Formula; Theory; Remark; Migration energy of the Cl–vacancy pair on Cu sites along [001] [eV]; Migration energy of the Cl–vacancy pair on Cu sites along [1-50] [eV]; Em of the Cl interstitial/interstitialcy along [001] [eV]; Em of the Cl interstitial/interstitialcy along [1-50] [eV]
Cl diffusion along the Σ13 (510)[001] symmetric tilt grain boundary in fcc Cu; GGA-PBEsol; the same calculation in r2SCAN missed its lab check; 1.09; 2.51; 0.54; 1.85